Computed values

Crystal & Space group & Case & Method & Remark & Result & experiment \\
\hline
TiSnTaSe$_{6}$ & P3m1 & under biaxial strain of +2% in the (10$\bar{1}$0) plane & rVV10 & without LO-TO splitting & ω$_{max}$(Γ) 262 cm^-1 & - \\
rhombohedral RuLaBa$_{2}$O$_{6}$ & R$\bar{3}$, no. 148 & -2% uniaxial strain along [11-20] & HSE06 & not the ground state; without LO-TO splitting & ω$_{max}$(Γ) 761 cm^-1 & - \\
frankdicksonite (barium fluoride) & - & starting from the C2/m structure & r²SCAN & - & bulk modulus B 62 GPa & bulk modulus 57 GPa (cubic, 293 K, polycrystal average from single-crystal data) \\
YGa$_{3}$N$_{4}$ & R3m & - & PBEsol & - & formation energy from the elements -0.68 eV atom⁻¹ & - \\
PtCd & P4/nmm & - & optB88-vdW & doubtful & ⟨v$_{F}$⟩ 6.682 10⁵ m/s & - \\
Zn$_{2}$Al$_{2}$Se$_{3}$Te$_{2}$ & P$\bar{3}$m1 & - & HSE06+D3 & - & lowest ω$_{opt}$(Γ) (< 0 if imaginary) -89.89 cm^-1 & - \\
Fr4AgBr3 & Cmmm & - & r²SCAN & without LO-TO splitting & ω$_{max}$(Γ) 76 cm^-1 & - \\
Li$_{2}$Ga$_{2}$S$_{3}$Se & C2 & - & PBEsol & - & static dielectric constant 8.1 & - \\